DFT results

PET-OMat-S (machine-learned potential) gives monoclinic Sr2MgAl3 (Cm) a VRH shear modulus G of 23.15 GPa, a VRH Young's modulus of 57.22 GPa, a ν (Hill average) of 0.236, a longitudinal wave velocity of the polycrystalline aggregate of 4.815 km s⁻¹, a polycrystalline transverse sound velocity of 2.831 km s⁻¹ and a Debye temperature from elastic constants of 311.9 K.
PET-MAD-S 1.6 (machine-learned potential) predicts that trigonal InGaWO6 (P-31c) has a VRH shear modulus G of 72.94 GPa, a VRH Young's modulus of 192.4 GPa, an elastic constant C11 of 329.0 GPa, an elastic constant C12 of 157.9 GPa, an elastic constant C13 of 118.0 GPa and an elastic constant C33 of 207.3 GPa.
PET-MAD-S 1.6 (machine-learned potential) gives BaSrPb2Te4 (P2/m) a VRH shear modulus G of 20.73 GPa, a VRH Young's modulus of 52.13 GPa, a ν (Hill average) of 0.258, a longitudinal wave velocity of the polycrystalline aggregate of 3.163 km s⁻¹, a polycrystalline transverse sound velocity of 1.807 km s⁻¹ and a Debye temperature from elastic constants of 178.4 K.
PET-OMat-S (machine-learned potential) predicts that tetragonal Ta7Ni (I4/mmm) has a VRH shear modulus G of 46.19 GPa, a VRH Young's modulus of 128.3 GPa, an elastic constant C11 of 256.7 GPa, an elastic constant C12 of 161.0 GPa, an elastic constant C13 of 160.3 GPa and an elastic constant C33 of 245.7 GPa.
PET-OMat-S (machine-learned potential) gives tetragonal Rh5TlAl4 (P4/mmm) a VRH shear modulus G of 62.60 GPa, a VRH Young's modulus of 166.8 GPa, an elastic constant C11 of 289.7 GPa, an elastic constant C12 of 100.1 GPa, an elastic constant C13 of 108.3 GPa and an elastic constant C33 of 277.5 GPa.
SevenNet-l3i5 (machine-learned potential) gives tetragonal ZrCu8 (I4/mmm) a VRH shear modulus G of 28.27 GPa, a VRH Young's modulus of 78.34 GPa, an elastic constant C11 of 144.4 GPa, an elastic constant C12 of 84.03 GPa, an elastic constant C13 of 107.9 GPa and an elastic constant C33 of 144.9 GPa.
MACE-MPA-0 (machine-learned potential) predicts that triclinic Ta3WAs4 (P-1) has a VRH shear modulus G of 77.82 GPa, a VRH Young's modulus of 204.1 GPa, a highest Γ-point phonon frequency of the simulation cell of 200.9 cm⁻¹, a relative energy vs. Cc ordering of 0.146 meV atom⁻¹, a ν (Hill average) of 0.312 and a longitudinal wave velocity of the polycrystalline aggregate of 4.785 km s⁻¹.
PET-OMat-S+D3(BJ) (machine-learned potential) gives trigonal Cd5ZnSe4Te2 (P3m1) a VRH shear modulus G of 13.86 GPa, a VRH Young's modulus of 37.82 GPa, an elastic constant C11 of 63.19 GPa, an elastic constant C12 of 38.14 GPa, an elastic constant C13 of 33.53 GPa and an elastic constant C33 of 82.01 GPa.
PET-OMAD-S+D3(BJ) (machine-learned potential) predicts that triclinic Cu2InAlS2Se2 (P1) has a VRH shear modulus G of 24.37 GPa, a VRH Young's modulus of 66.22 GPa, a ν (Hill average) of 0.359, a longitudinal wave velocity of the polycrystalline aggregate of 4.690 km s⁻¹, a polycrystalline transverse sound velocity of 2.202 km s⁻¹ and a Debye temperature from elastic constants of 270.6 K.
SevenNet-0 (machine-learned potential) predicts that rhombohedral La2PbZrO6 (R3) has a VRH shear modulus G of 31.84 GPa, a VRH Young's modulus of 85.46 GPa, an elastic constant C11 of 174.3 GPa, an elastic constant C12 of 107.5 GPa, an elastic constant C13 of 62.70 GPa and an elastic constant C33 of 85.48 GPa.
DFT-PBEsol predicts that NaCdCl3 (R-3) has a VRH shear modulus G of 9.70 GPa, a VRH Young's modulus of 26.22 GPa, an elastic constant C11 of 46.54 GPa, an elastic constant C12 of 27.16 GPa and an elastic constant C13 of 21.05 GPa.
rVV10 gives triclinic C8H6CrSe4 (P-1) a VRH shear modulus G of 3.65 GPa, a VRH Young's modulus of 9.69 GPa and a ν (Hill average) of 0.327.
DFT-PBEsol predicts that LiNa2AgO2 (I4/mmm) has a VRH shear modulus G of 29.63 GPa, a VRH Young's modulus of 74.33 GPa, an elastic constant C11 of 77.31 GPa, an elastic constant C12 of 20.75 GPa and an elastic constant C13 of 13.78 GPa.
Experimentally, SiC (phase not stated) has a shear modulus of 186 GPa. Experimentally, SiC (α, P63mc) has a Young's modulus of 483 GPa (single crystal, whisker, vendor data). DFT-PBEsol predicts that SiC (I-4) has a VRH shear modulus G of 149.9 GPa, a VRH Young's modulus of 359.0 GPa, an elastic constant C11 of 364.0 GPa, an elastic constant C12 of 93.89 GPa and an elastic constant C13 of 122.2 GPa.
PET-OMat-S (machine-learned potential) gives tetragonal Ta7Ge (I4/mmm) a VRH shear modulus G of 47.51 GPa, a VRH Young's modulus of 130.8 GPa, an elastic constant C11 of 258.0 GPa, an elastic constant C12 of 122.6 GPa, an elastic constant C13 of 152.9 GPa and an elastic constant C33 of 212.8 GPa.
MACE-MPA-0 (machine-learned potential) predicts that tetragonal MgFeRh4Al2 (P4/mmm) has a VRH shear modulus G of 94.02 GPa, a VRH Young's modulus of 241.5 GPa, an elastic constant C11 of 322.7 GPa, an elastic constant C12 of 109.3 GPa, an elastic constant C13 of 132.9 GPa and an elastic constant C33 of 282.9 GPa.
MACE-MPA-0 (machine-learned potential) predicts that LaSeO (Cmce) has a VRH shear modulus G of 34.78 GPa, a VRH Young's modulus of 92.06 GPa, a ν (Hill average) of 0.324, a longitudinal wave velocity of the polycrystalline aggregate of 4.646 km s⁻¹, a polycrystalline transverse sound velocity of 2.373 km s⁻¹ and a Debye temperature from elastic constants of 287.1 K.
DFT-PBEsol gives trigonal Tl2Te (P-3m1) a VRH shear modulus G of 11.50 GPa, a VRH Young's modulus of 29.52 GPa, an elastic constant C11 of 45.37 GPa, an elastic constant C12 of 15.30 GPa, an elastic constant C13 of 18.44 GPa and an elastic constant C33 of 22.22 GPa.
PET-OMat-S (machine-learned potential) predicts that rhombohedral SrCoCuZn (R3m) (lattice parameters set to SrPdCuZn values) has a VRH shear modulus G of 19.06 GPa, a VRH Young's modulus of 47.91 GPa, an elastic constant C11 of 80.98 GPa, an elastic constant C12 of 29.12 GPa, an elastic constant C13 of 6.56 GPa and an elastic constant C33 of 59.15 GPa.
PET-MAD-S 1.6 (machine-learned potential) predicts that La6CuAgAl6Si4 (P-62m) has a VRH shear modulus G of 24.27 GPa, a VRH Young's modulus of 64.81 GPa, an elastic constant C11 of 76.15 GPa, an elastic constant C12 of 56.12 GPa, an elastic constant C13 of 52.79 GPa and an elastic constant C33 of 126.5 GPa.
MACE-MPA-0 (machine-learned potential) predicts that cubic Hf4S (Pm-3m) has a VRH shear modulus G of 59.88 GPa, a VRH Young's modulus of 158.6 GPa, an elastic constant C11 of 289.8 GPa, an elastic constant C12 of 80.69 GPa, an elastic constant C44 of 40.50 GPa and a ν (Hill average) of 0.324.
MACE-MPA-0 (machine-learned potential) predicts that HfPdNiAl (F-43m) has a VRH shear modulus G of 18.66 GPa, a VRH Young's modulus of 53.74 GPa, an elastic constant C11 of 158.4 GPa, an elastic constant C12 of 144.0 GPa, an elastic constant C44 of 34.58 GPa and a ν (Hill average) of 0.440.
DFT-r2SCAN predicts that HfZr3S6Se2 (R-3m) (on the lattice of TiZr3S6Se2) has a VRH shear modulus G of 30.92 GPa, a VRH Young's modulus of 77.17 GPa, an elastic constant C11 of 88.37 GPa, an elastic constant C12 of 27.33 GPa and an elastic constant C13 of 30.14 GPa.
Stillinger-Weber (force field) gives rhombohedral Cd6ZnTe7 (R3m) a VRH shear modulus G of 19.92 GPa, a VRH Young's modulus of 51.98 GPa, an elastic constant C11 of 75.00 GPa, an elastic constant C12 of 31.79 GPa, an elastic constant C13 of 28.17 GPa and an elastic constant C33 of 73.70 GPa.
EAM (force field) gives orthorhombic Fe4Cu3Pt2 (Imm2) (remark: doubtful: it relaxed to a cell whose proportions differ from the given one's by over 8%) a VRH shear modulus G of 42.66 GPa, a VRH Young's modulus of 117.1 GPa, a ν (Hill average) of 0.372, a longitudinal wave velocity of the polycrystalline aggregate of 4.090 km s⁻¹, a polycrystalline transverse sound velocity of 1.847 km s⁻¹ and a Debye temperature from elastic constants of 271.9 K.
PET-MAD-S 1.6 (machine-learned potential) predicts that Tl2VSCl5 (I4mm) has a VRH shear modulus G of 12.51 GPa, a VRH Young's modulus of 31.47 GPa, an elastic constant C11 of 47.86 GPa, an elastic constant C12 of 4.60 GPa, an elastic constant C13 of 14.91 GPa and an elastic constant C33 of 31.08 GPa.
BEEF-vdW predicts that cubic SrAu4Sn (F-43m) has a VRH shear modulus G of 19.21 GPa, a VRH Young's modulus of 52.66 GPa, an elastic constant C11 of 87.14 GPa, an elastic constant C12 of 58.21 GPa, an elastic constant C44 of 23.23 GPa and a ν (Hill average) of 0.371.
MACE-MPA-0 (machine-learned potential) predicts that Ba2ZnAl (Imm2) has a VRH shear modulus G of 10.96 GPa, a VRH Young's modulus of 28.75 GPa, a ν (Hill average) of 0.311, a longitudinal wave velocity of the polycrystalline aggregate of 2.941 km s⁻¹, a polycrystalline transverse sound velocity of 1.539 km s⁻¹ and a Debye temperature from elastic constants of 159.9 K.
MACE-MPA-0 (machine-learned potential) predicts that Pt3Mg (I4/mmm) has a VRH shear modulus G of 63.79 GPa, a VRH Young's modulus of 169.1 GPa, an elastic constant C11 of 216.6 GPa, an elastic constant C12 of 137.7 GPa, an elastic constant C13 of 131.6 GPa and an elastic constant C33 of 218.6 GPa.
PET-OMat-S (machine-learned potential) predicts that FeNi3Ag (Cmcm) has a VRH shear modulus G of 65.16 GPa, a VRH Young's modulus of 170.5 GPa, a ν (Hill average) of 0.308, a longitudinal wave velocity of the polycrystalline aggregate of 5.069 km s⁻¹, a polycrystalline transverse sound velocity of 2.668 km s⁻¹ and a Debye temperature from elastic constants of 384.5 K.
MACE-MPA-0 (machine-learned potential) gives trigonal K2SrO2 (P-3m1) a VRH shear modulus G of 9.18 GPa, a VRH Young's modulus of 22.41 GPa, an elastic constant C11 of 55.42 GPa, an elastic constant C12 of 16.79 GPa, an elastic constant C13 of 5.05 GPa and an elastic constant C33 of 7.82 GPa.
SevenNet-l3i5 (machine-learned potential) predicts that monoclinic Ga2Al3N5 (C2/m) has a VRH shear modulus G of 134.0 GPa, a VRH Young's modulus of 339.1 GPa, a ν (Hill average) of 0.265, a longitudinal wave velocity of the polycrystalline aggregate of 8.814 km s⁻¹, a polycrystalline transverse sound velocity of 4.982 km s⁻¹ and a Debye temperature from elastic constants of 795.1 K.